First-principles data

Compound, Space group, Theory, Density of states within about 0.4 eV of the Fermi level [states/eV per atom]
B2CaLaNi6Pt2, P6/mmm, r²SCAN, 0.422